Computed values

## amorphous InGaZnO4 of low density (5.53 g/cm³), O atom (bonded to 2 In and 1 Ga; 2.47 Å from the defect) at interstitial H (charge -1; as a hydroxyl; nearest metals Zn at 2.5 Å, Zn at 2.5 Å, In at 2.6 Å, Ga at 2.7 Å and Ga at 2.9 Å)
LAK on r2SCAN geometries results
remark: such values missed their lab check; a learned potential made the glass; metals trap two of the electrons, and in HSE06 such forms are almost never as stable as charge +1
quadrupole coupling C_Q of ¹⁷O: 4.77 MHz